Simulation summary

PBE0-D3(BJ)//ωB97X-D3(BJ) gives the gas-phase dissociative ionization e⁻ + InCpMe → InCp⁺ + CH3 + 2 e⁻ (remark: not checked against measurements) a reaction threshold energy from thermochemistry at 0 K of 7.96 eV.
PBE0-D3(BJ)/SMD//B3LYP-D4 with 12 explicit outer waters gives the aqueous equilibrium [Ru(C2O4)(H2O)4]⁺ + C2O4²⁻ ⇌ [Ru(C2O4)2(H2O)2]⁻ + 2 H2O (ligand, in any protonation state: oxalate) (remark: the same calculation in ωB97M-V/SMD missed its lab check; the method's mean absolute error on like measurements is 2.2 log units) a lg K for complex formation at 25 °C of 6.6.
transition-state theory on HSE06-D3(BJ)//r²SCAN+rVV10 predicts that the reaction N-H* + Ru(cymene)(chd) → N-Ru(cymene)(chd·H)* (Ru(cymene)(chd) = (1,3-cyclohexadiene)(p-cymene)ruthenium) on AlN(0001) with 75% of the surface Al atoms bearing NH2 and 25% bearing NH3 (1.00 nm² cell, gas at 10 Pa) (remark: r2SCAN+rVV10 missed its lab check on sticking probabilities; a higher saddle may lie on the way; a lower path may exist; crowded by its periodic images; includes a surface proton's move; the polar slab has an unscreened field; the product can fall back, so it assumes a further step that takes 1 s) has a log10 of the net rate per site in s⁻¹ at 150 °C, ignoring competing reactions of -22.6, a log10 of the net rate per site in s⁻¹ at 250 °C, ignoring competing reactions of -21.3, a log10 of the net rate per site in s⁻¹ at 350 °C, ignoring competing reactions of -20.3 and a log10 of the net rate per site in s⁻¹ at 450 °C, ignoring competing reactions of -19.7.
LAK on r²SCAN geometries predicts that the monoclinic β polymorph of Ga2O3 (C2/m) with Ga-site Al doping (site fraction 8.33%, dopant density 3.2×10²¹/cm³) (periodic array of neutral dopants, site beside 6 O, at the undoped r2SCAN lattice, site symmetry m, no spin-orbit coupling) (remark: not checked against measurements) has a calculated undoped host band gap of 3.246 eV.